DFT results

orthorhombic Cu2Ni in Cmcm by r2SCAN → density of states N(E) averaged over approximately EF ± 0.2 eV 0.463 states/eV per atom, modulus of rigidity (Hill average) 66.41 GPa, Young's modulus E in the Hill approximation 177.8 GPa, Poisson's ratio (Voigt–Reuss–Hill average) 0.339, polycrystalline longitudinal elastic wave velocity vl 5.410 km/s, polycrystalline transverse sound velocity 2.672 km/s
Zr2Ta3Cr in R-3m, +2.4% uniaxial strain along [1-100] by LAK → density of states N(E) averaged over approximately EF ± 0.2 eV 1.345 states/eV per atom, E_strain 4.987 meV per atom, tension-positive uniaxial stress 3.713 GPa
monoclinic TaZr2S5Te in Cm, -1% isotropic strain within the (001) plane by rVV10 (remark: doubtful) → density of states N(E) averaged over approximately EF ± 0.2 eV 0.466 states/eV per atom
orthorhombic U2KTe6 in Immm by WC → density of states N(E) averaged over approximately EF ± 0.2 eV 1.607 states/eV per atom, spin polarisation in the vicinity of the Fermi level 92.04 %, maximum site-projected spin moment 1.933 μ_B
Ba2Au6SiGe in P4mm, at 8 GPa by mBEEF (remark: doubtful: the k-mesh, or the interpolation on it, may be too coarse) → density of states N(E) averaged over approximately EF ± 0.2 eV 0.399 states/eV per atom
gamma-Ni3Mo, +0.8% isotropic strain within the (001) plane by LDA → density of states N(E) averaged over approximately EF ± 0.2 eV 0.816 states/eV per atom
Co2AlSn2 in P-3m1 by LDA → density of states N(E) averaged over approximately EF ± 0.2 eV 0.326 states/eV per atom
trigonal Pt2SnS2Se4 in P3m1, ε_[1-100] = -2.4%, uniaxial by vdW-DF → density of states N(E) averaged over approximately EF ± 0.2 eV 0.099 states/eV per atom
hexagonal SnZnTi in P63/mmc by PBEsol → density of states N(E) averaged over approximately EF ± 0.2 eV 0.863 states/eV per atom, spin polarisation in the vicinity of the Fermi level 25.13 %, maximum site-projected spin moment 0.595 μ_B
tetragonal Al2NiRu in P4/mmm by r²SCAN+rVV10 → density of states N(E) averaged over approximately EF ± 0.2 eV 0.338 states/eV per atom, average Fermi velocity 5.423 10⁵ m/s
Pt2NiRu3 in R3m, on the lattice of Pt2NiAl3 by PBEsol → density of states N(E) averaged over approximately EF ± 0.2 eV 1.205 states/eV per atom
1T-NbS2 in P-3m1, at 1.5 GPa by PBEsol → density of states N(E) averaged over approximately EF ± 0.2 eV 0.593 states/eV per atom, average Fermi velocity 4.539 10⁵ m/s